[DFT-r2SCAN] Al2B2P3Sb [No. 160]: formation energy = -0.2 eV per atom